First-principles data

crystal, space group, theory, remark, highest phonon wavenumber at q = 0 (without LO–TO splitting) [cm⁻¹]
K2CdGe, "Cmcm, no. 63", SevenNet-0 (machine-learned potential), without LO-TO splitting, 192
CoNiCu6, "P4/mmm, no. 123", EAM (force field), without LO-TO splitting, 289
HfNi3, "Pmmn, no. 59", HSE06, without LO-TO splitting, 260
Sb4N6O, Pnnm, MACE-MPA-0 (machine-learned potential), without LO-TO splitting, 830
V8W, "I4/mmm, no. 139", r2SCAN, without LO-TO splitting, 263
ZrNbGe, "I4/mmm, no. 139", MACE-MPA-0 (machine-learned potential), without LO-TO splitting, 238
Ca2RuCoSn4, "Amm2, no. 38", MACE-MPA-0 (machine-learned potential), without LO-TO splitting, 188
BiAgSeTe, "R-3m, no. 166", MACE-MPA-0+D3(BJ) (machine-learned potential), without LO-TO splitting, 164